| Compound | System | Method | Remark | Reduction of the lattice thermal conductivity at 300 K [%] | Added thermal resistivity at 300 K [m K/kW] |
|---|---|---|---|---|---|
| cubic boron monophosphide | La-on-B substitution (La<sub>B</sub>), 1E20 defects/cm3, defect charge +1 e, 1 unpaired e⁻, La relaxed away from the ideal site, free-carrier scattering not included | HSE06 (partly with r2SCAN force constants) + T-matrix and Boltzmann transport | the same calculation in r2SCAN missed its lab check on dopants that give free carriers; leaves out scattering by the defect's spin or reorientation; rough, as its electronic state depends on the k-points | 83 | 8.9 |